Calculations on a PtSi$_2$(110) slab (Pnnm) (12.3 Å film) with r2SCAN yield a mean distance to the nearest neighbour of 2.402 Å, a distance between the film's outermost nuclei of 10.66 Å and a shortest distance between two atoms of 2.331 Å.
With r2SCAN, we obtain for an Y$_2$Ni$_2$Sn(010) slab (Immm) (8.3 Å film) a mean distance to the nearest neighbour of 2.592 Å, a distance between the film's outermost nuclei of 7.290 Å and a shortest distance between two atoms of 2.203 Å.
Calculations on an Y$_2$NiGe$_6$(010) slab (Amm2) (4.0 Å film) with r2SCAN yield a mean distance to the nearest neighbour of 2.506 Å, a distance between the film's outermost nuclei of 3.435 Å and a shortest distance between two atoms of 2.293 Å.
With r2SCAN, we obtain for a Pt$_2$B(010) slab (Fddd) (6.4 Å film) a mean distance to the nearest neighbour of 2.123 Å, a distance between the film's outermost nuclei of 4.684 Å and a shortest distance between two atoms of 2.070 Å.
With PBEsol, we obtain for an Ag$_4$In$_5$(100) slab (C2/m) (15.0 Å film) a mean distance to the nearest neighbour of 2.835 Å, a distance between the film's outermost nuclei of 15.11 Å and a shortest distance between two atoms of 2.750 Å.
With r2SCAN, we obtain for a MgAg$_3$(0001) slab (P6$_3$/mmc) (4.7 Å film) a mean distance to the nearest neighbour of 2.874 Å, a distance between the film's outermost nuclei of 2.344 Å and a shortest distance between two atoms of 2.874 Å.
With r2SCAN, we obtain for the (0001) surface of Rh2Pd3 (R-3m) (11.1 Å film) a mean distance to the nearest neighbour of 2.702 Å, a distance between the film's outermost nuclei of 8.901 Å and a shortest distance between two atoms of 2.694 Å.
Calculations on a (001)-oriented slab of La$_8$PdSn$_2$ (about 13 Å thick (on the ordered crystal's own axes), with Sc for the outermost La) with PBEsol yield a mean distance to the nearest neighbour of 3.029 Å, a height between the outermost atoms of 11.14 Å and a distance from a replaced site to the nearest atom of the rest of the film of 2.523 Å.